DFT results

monoclinic ZrO₂ (P2₁/c, No. 14), (F_O–Si_Zr) defect complex, defect charge +1, O site with CN = 3, host d(O–Zr) = 2.05–2.16 Å by r2SCAN (remark: such values missed their lab check, which had only other elements) -> ΔEB(Zr 3d) w.r.t. perfect bulk (initial-state approx., 1 atom, 3.1 Å from defect center) 0.04 eV, ΔEB(Zr 3d) w.r.t. perfect bulk (initial-state approx., 1 atom, 3.2 Å from defect center) 0.33 eV, ΔEB(Zr 3d) w.r.t. perfect bulk (initial-state approx., 1 atom, 3.3 Å from defect center) 0.28 eV, ΔEB(Zr 3d) w.r.t. perfect bulk (initial-state approx., 1 atom, 3.9 Å from defect center) 0.29 eV